Calculated properties

formula, symmetry, system, functional, remark, E_f [eV atom⁻¹], observed
hafnium nitride, P6_3/mmc, starting prototype: NiAs, PET-OMAD-S (machine-learned potential), -, -1.6, "HfN (Fm-3m): formation enthalpy = -373.6 kJ/mol, or -1.936 eV/atom (298.15 K)"
LaLuO3, P3m1, -, PBEsol, -, -3.5, -
Mg2ZrHfO6, P4/mmm, -, SevenNet-l3i5 (machine-learned potential), -, -2.5, -
Ba-122 (Ba122), -, -, PBE, doubtful, -0.5, -
Cd2Zn3Te5, R3m, -, PBEsol, -, -0.4, -
HfZr3O8, P-4m2, -, PBEsol, -, -3.6, -
Y4NiCd, F-43m, -, PBE, -, -0.3, -
titanium dioxide, P3_221, -, SevenNet-0 (machine-learned potential), -, -3.0, "TiO2 (rutile, P42/mnm): formation enthalpy = -932 kJ/mol (298 K)"
TaRhRu2, P4/mmm, -, WC, doubtful: it includes the strain energy of another functional's geometry, -0.3, -
ZrPdAuIn, P4mm, -, PBE, -, -0.5, -
Ga2AsCl, Pmn2_1, -, PBEsol, -, -0.3, -
ZrNbAu2, Amm2, -, PBEsol, doubtful: it includes the strain energy of another functional's geometry, -0.2, -